initially bare rutile TiO2(110), after replacing 5.2 O per nm² by 2 Br each, reaction O(surface) + 2 HBr(g) → 2 Br(surface) + H2O(g), 1.15 nm² cell
functional: (RPA+rSE)@PBEsol//r²SCAN+rVV10
remark: not checked against measurements; a rebuilt layer, which a real surface needn't reach; rSE may overbind here; sensitive to the slab's thickness
mean reaction energy between zero coverage and this coverage: -0.75 eV

a-InZnO (In:Zn = 1:2), O atom (bonded to 2 In and 2 Zn; to 2 In and 3 Zn without the defect; 3.31 Å from the defect) at an O vacancy with one H 2.4 Å away (charge -1; as H on metal; the missing O was bonded to 2 In and 2 Zn; the metals nearest to the vacant site are In at 1.8 Å, Zn at 2.2 Å, In at 2.4 Å, Zn at 2.4 Å and Zn at 3.5 Å)
functional: r2SCAN meta-GGA
remark: not checked against measurements; a learned potential made the glass; it may ionize in a larger cell; metals trap two of the electrons, and in HSE06 such forms are almost never as stable as charge +1; without the cell's charged background, about 0.2 eV higher per unit of positive charge; with the core hole its sign may differ
initial-state O 1s core-level shift (CLS) from the mean O binding energy in the defect-free film: -0.63 eV
initial-state ΔBE(O 1s) vs. the same atom without the defect: -0.01 eV

polar orthorhombic (Pca21) HfO2 with In on 6.25% of the cation sites and compensating vacancies on 1.56% of the O sites, (111) film at 0% biaxial strain, one quasi-random Hf30In2O63 cell, uniform polarization reversal through the tetragonal structure
functional: r²SCAN+rVV10
cell volume per cation at the saddle point: 33.18 Å³
calculated electronic band gap (at the transition state): 4.1 eV

an O vacancy with 2 N in place of 2 O beside it near the interface of amorphous HfO2 on monolayer WS2, 1.1 Å into the amorphous HfO2 from interface 1
functional: HISS
remark: one site in one model; a metastable level in HSE06; involves a charge at which two N have bonded as N2 or its anion; includes a wider rearrangement of the stack; the same calculation in HSE06 missed its lab check
trap level Et(+2/+1) measured from EV of the WS₂ monolayer: 1.62 eV

cubic diamond (carbon), Cᵢ-Cᵢ, charge -1, C1 symmetry, local vibrational mode: the 2nd highest of 9 found about its light atoms
functional: r2SCAN meta-GGA
¹²C→¹³C isotope shift of the harmonic frequency with both defect C atoms substituted: -9.5 cm^-1

the aqueous cleavage of the Hf-O bond of Hf(OH)3-OZr(OH)3 (a cluster model of doped or mixed HfO2) by H2O2 (keeping its O-O bond), 3 further explicit waters, etchant at 1 mol/L, an alternative to the lowest path found, a path on which the metal first binds the new group
functional: LC-ωPBE-D3(BJ)/SMD//B3LYP-D4
remark: this method missed its lab check; the metal has fewer neighbors than in many solids, so may react far more easily than its film; the metal may hold too few waters; ωB97M-V's barriers on metals are below measured ones; forms with a further bridge, which can be much lower, were left out
largest free energy barrier at 25 °C measured from the reactants or any preceding minimum: 60.2 kJ mol⁻¹

H monomer on Hf(0001)
functional: DFT (PBEsol)
remark: not checked against measurements
adatom adsorption energy E_ads (gas-phase atom as zero, negative if bound): -3.491 eV

Ge_Ni in a-Ni₅₀Ta₅₀, site-averaged
functional: r2SCAN meta-GGA
remark: a learned potential made the glass
Ge Bader charge: -0.69 e
Bader atomic volume of Ge: 15.6 Å³
magnetic moment of Ge: 0 Bohr magnetons
distance between Ge and the closest atom: 2.31 Å

one Cr atom on free-standing monolayer 1H-MoS2 with two S vacancies, one in each face and as close as they can be, at 4% biaxial tension
functional: HSE06+rVV10 on r²SCAN+rVV10 geometries
remark: not checked against measurements; assumes that the spin changes freely
energy barrier for passing through the monolayer from the landing site: 1.85 eV

silicon, Pt_{Si}-Sb_{Si}, net magnetization 1 μB (q = 0), 0 μB (q = -1)
functional: HSE06 hybrid DFT
remark: the spin is unsure; from an extrapolated curve; such barriers missed their lab check, and real ones can be far lower
hole capture barrier Eb (classical, CCD, initial charge state q = -1): 0.93 eV

beta-silicon nitride, B_{Si}-Ti_{Si}, charge 0, spin 1/2, about Cs symmetry, nucleus: N with 3 Si at 1.74 to 1.75 Å, 2.82 Å from the atom with the most spin, mean of 2 alike
functional: HSE06 hybrid DFT
p-orbital spin population in the atom's PAW sphere: 0.060 electrons

bare cubic TaN(100), distorted, W atom (bonded to 6 C) of intact adsorbed W(CO)6, coverage 0.65 per nm²
functional: r²SCAN ΔSCF on r²SCAN+rVV10 geometries
remark: its lab check passed, but had no case like this; the thin slab distorts; the surface is metastable, as it has a lower form; a lower magnetic state wasn't used; the slab is probably too thin, so it may be 0.4 eV off; its calibration, in a metal, may not carry over; less sure for a transition metal in a compound
W 4f7/2 binding energy (referenced to the Fermi level, calibrated to one measured line): 31.51 eV

initially bare W(110), then modified (added O: 3.5 per nm²), recoil ejection of W from the surface, kick along the outward normal to the W atom, which has 10 W-W and 1 W-O bonds to the surface and lies 1.15 Å below the highest atom, 0.85 nm² cell at 0 K, one trajectory after a recoil of 12.17 eV
functional: r²SCAN molecular dynamics
net potential-energy increase ΔEp after 15.54 fs: 1.29 eV
net potential-energy increase ΔEp after 32.35 fs: 3.03 eV
net potential-energy increase ΔEp after 47.31 fs: 4.65 eV
net potential-energy increase ΔEp after 68.31 fs: 6.07 eV
net potential-energy increase ΔEp after 89.31 fs: 7.65 eV
net potential-energy increase ΔEp after 116.31 fs: 9.40 eV

a-InGaO (In:Ga = 1:2), nearest metal to an H on metal at interstitial H (charge -1)
functional: LAK ΔSCF on r²SCAN geometries
remark: not checked against measurements; a learned potential made the glass; without the cell's charged background, about 0.2 eV higher per unit of positive charge; some sites include a lasting rearrangement of the glass; most sites probably have a lower form
Ga 2p core-level shift (CLS) averaged over 22 Ga sites and referenced to the mean Ga binding energy in the defect-free film: -0.29 eV
Ga 2p XPS binding-energy shift from the element's average in the defect-free film (lowest of 22 sites occupied by Ga): -0.65 eV
shift in Ga 2p core-electron binding energy (ΔCEBE) from the Ga average of the film without defects, maximum of 22 gallium sites: 0.14 eV
average Ga 2p binding energy of the 8 sites bonded to 3 O and 1 H minus the average for Ga in the defect-free film: -0.34 eV
average Ga 2p binding energy of the 12 sites bonded to 4 O and 1 H minus the average for Ga in the defect-free film: -0.28 eV
In 3d core-level shift (CLS) averaged over 10 In sites and referenced to the mean In binding energy in the defect-free film: -0.11 eV

one excess Ta atom in methyl-terminated silicate glass (SiCOH) having 2 methyl groups per 3 Si atoms, charge state +2, ground-state site in each structural model, averaged over models
functional: r2SCAN meta-GGA
remark: this method missed its lab check; the glass is a bond-switching model
distance between Ta and the closest atom: 1.72 Å

zinc-blende InP (F-43m), Si on In's site next to a vacancy of In, charge -1, C1 symmetry
functional: RPBE at r²SCAN's lattice
⟨d(Si–P)⟩ (defect Si, 4 neighbors, 64-site cell, 1 k-point): 2.311 Å

interstitial O₂ molecule in a-InGaZnO of composition In:Ga:Zn = 1:3:2
functional: r2SCAN meta-GGA
remark: a learned potential made the glass; not checked against measurements; it may sooner change its charge at most sites; a lower hop is often missed; one hop doesn't show how mobile it is; the sites that gave a value needn't be typical
SD of the minimum one-step O₂ hopping barrier across sites bordering voids (charge state 0): 1.10 eV

unsaturated bond on a Si atom bonded to three O atoms, close to the interface of SiO₂ on Si(110), 4.3 Å into the amorphous SiO2 from interface 2, total charge 0, reaction: Si-H + HF → Si-F + H2
functional: HISS
remark: one path at one site in one model; the reactants have a lower arrangement; not checked against measurements
activation barrier in the forward direction: 1.45 eV
total-energy change from initial to final state: -1.34 eV

*CHCCHC → *CCHCC + *H over Ir(100)
functional: harmonic transition-state theory on RPBE//rev-vdW-DF2
log10 k_fwd (s⁻¹) at 200 °C: 2.6
log10 k_fwd (s⁻¹) at 300 °C: 4.5
log10 k_fwd (s⁻¹) at 400 °C: 5.8
common logarithm of the rate constant of the back reaction in s⁻¹ per site, at 300 °C and unit coverages: 7.0

the aqueous conversion of [Ce(C2O4)2(H2O)5] (capped square antiprismatic, singlet, ligand bound by 4 carboxyl O) to [Ce(C2O4)2(H2O)4] (square antiprismatic, singlet, ligand bound by 4 carboxyl O), balanced by liquid water; ligand, in any protonation state: oxalate
functional: ωB97M-V/SMD//B3LYP-D4 with 12 explicit outer waters and a learned potential's vibrations
remark: not checked against measurements; unsure by about 10 kJ/mol
ΔG°(25 °C): 8.0 kJ mol⁻¹

Al₂O₃ film on the Al₀.₂₅Ga₀.₇₅N(0001) substrate, Ga atom (bonded to 1 H at 1.66 Å, 3 N at 1.97 to 2.04 Å and 1 O at 2.01 Å; bonded to the added H; 0.8 Å into the Al0.25Ga0.75N from the interface at the Ga face (0001) of Al0.25Ga0.75N) at interstitial H (charge -1; 0.3 Å into the amorphous Al2O3 from the interface at the Ga face (0001) of Al0.25Ga0.75N) in a stack
functional: HSE06 ΔSCF
remark: atoms' shifts narrowly missed their lab check; one small model of the interface; the glass has partly ordered
ΔEB(Ga 2p) with respect to the mean EB inside the Al₀.₂₅Ga₀.₇₅N without the defect: -0.36 eV

reaction of adsorbed NH₃ with adsorbed bromine to form adsorbed NH₂ and adsorbed HBr on Mo/Si-terminated tetragonal MoSi₂(110)
functional: optB88-vdW//rev-vdW-DF2
remark: the same calculation in rev-vdW-DF2 missed its lab check
transition-state energy relative to the separately adsorbed reactants: 1.68 eV

a-InZnO (In:Zn = 1:1), O atom (bonded to 3 In and 1 Zn at 1.98 to 2.27 Å), quenched sample no. 7, free of defects
functional: HSE06 on r²SCAN geometries
remark: such values missed their lab check; a learned potential made the glass
¹⁷O QCC (C_Q): -2.65 MHz

gas-phase reaction RuCp2 + Si(OCH3)(OSiH3)3 → Ru(CH3O)Cp + Si(OSiH3)3(cyclo[CHCHCHCHCH]), second reactant: a molecular model of a methoxy group; surface modeled: silica
functional: transition-state theory with Eckart tunneling on ωB97M-V//ωB97X-D3(BJ)
remark: not checked against measurements; another of the model's groups binds in the highest saddle, which may lie too low; a lower saddle may exist
base-10 logarithm of the limiting high-pressure rate constant k∞ in cm³ molecule⁻¹ s⁻¹ at 100 °C: -59.9
base-10 logarithm of the limiting high-pressure rate constant k∞ in cm³ molecule⁻¹ s⁻¹ at 200 °C: -50.8
base-10 logarithm of the limiting high-pressure rate constant k∞ in cm³ molecule⁻¹ s⁻¹ at 300 °C: -44.8
base-10 logarithm of the limiting high-pressure rate constant k∞ in cm³ molecule⁻¹ s⁻¹ at 400 °C: -40.6